InGaZnO₄ in the amorphous state, O atom (bonded to 3 In; 2.74 Å from the defect) at an O vacancy holding one H (charge -1; as H on metal; the missing O was bonded to 2 In and 1 Ga; nearest metals Ga at 2.1 Å, Ga at 2.3 Å, In at 2.6 Å, In at 2.8 Å and In at 3.5 Å) / r2SCAN (remark: not checked against measurements; a learned potential made the glass; it may ionize in a larger cell; metals trap two of the electrons, and in HSE06 such forms are almost never as stable as charge +1; without the cell's charged background, about 0.2 eV higher per unit of positive charge; with the core hole its sign may differ) / initial-state ΔBE(O 1s) vs. the O mean in the defect-free film -0.36 eV / initial-state ΔBE(O 1s) vs. the same atom without the defect 0.17 eV